r2SCAN+rVV10 predicts that the ligand transfer F* + SOCl2 → Cl* + SOFCl, which hands Cl to a top Zr atom (originally bonded to 6 F) on (100)-oriented β-ZrF<sub>4</sub> surface (cell area 1.54 nm²) has a Cl-Zr distance at the transition state (a bond that the reaction forms) of 2.50 Å, a S-F distance at the transition state (a bond that the reaction forms) of 2.26 Å, a S-Cl distance at the transition state (a bond that the reaction breaks) of 2.81 Å, a F-Zr distance at the transition state (a bond that the reaction breaks) of 2.01 Å and a lower bound on the transition state's imaginary frequency of 69 cm-1.